Computed values

Q: What does DD-PBE0 on HSE06 geometries give for Os on the Si site (Os_Si) in beta-Si3N4 (P6_3/m) (spin-1/2 center with charge +1, near-Cs symmetry)?
A: The total nitrogen spin population is 0.39 electrons, the total osmium spin population is 0.57 electrons and the total silicon spin population is 0.04 electrons.